DFT results

Crystal & Method & Remark & Log10 of the desorption rate constant in s⁻¹ (200 °C) & Log10 of the desorption rate constant in s⁻¹ (300 °C) & Log10 of the desorption rate constant in s⁻¹ (400 °C) \\
\hline
CH3C(CH2)CH3 adsorbed on W(110) & detailed balance with unit sticking on RPBE//rev-vdW-DF2 & the same calculation in rev-vdW-DF2 missed its lab check on binding energies & 12.2 & 13.2 & 13.9 \\
CHCOH on Cu(111) & detailed balance with unit sticking on r²SCAN+rVV10//rev-vdW-DF2 & the same calculation in rev-vdW-DF2 missed its lab check on binding energies & -7.2 & -2.8 & 0.2 \\
H2O adsorbed on Al-terminated Al3Ti(110) & detailed balance with unit sticking on optB88-vdW//rev-vdW-DF2 & the same calculation in rev-vdW-DF2 missed its lab check on binding energies & 10.3 & 11.0 & 11.5 \\
AlCpCl2 adsorbed on Al/Sc-terminated Al3Sc(111) & detailed balance with unit sticking on RPBE//rev-vdW-DF2 & the same calculation in rev-vdW-DF2 missed its lab check on binding energies; some starts fell apart, so it may be short-lived & 11.4 & 12.4 & 13.0 \\
SiH2Cl2 on Mo(111) & detailed balance with unit sticking on optB88-vdW//rev-vdW-DF2 & the same calculation in rev-vdW-DF2 missed its lab check on binding energies; some starts fell apart, so it may be short-lived & -4.3 & -0.7 & 1.8 \\
CH3NH2 on the silicon-terminated IrSi(011) surface, Miller index referred to axes b < a < c & detailed balance with unit sticking on optB88-vdW//rev-vdW-DF2 & the same calculation in rev-vdW-DF2 missed its lab check on binding energies & 1.5 & 4.1 & 5.9 \\
HI on Ni(111) & detailed balance with unit sticking on optB88-vdW//rev-vdW-DF2 & the same calculation in rev-vdW-DF2 missed its lab check on binding energies; some starts fell apart, so it may be short-lived & 8.9 & 9.8 & 10.5 \\
cyclo[CH(SiI3)CHCHCHCH] adsorbed on Si-terminated PtSi(011) (axes b < a < c) & detailed balance with unit sticking on optB88-vdW//rev-vdW-DF2 & the same calculation in rev-vdW-DF2 missed its lab check on binding energies & -5.0 & -0.7 & 2.3 \\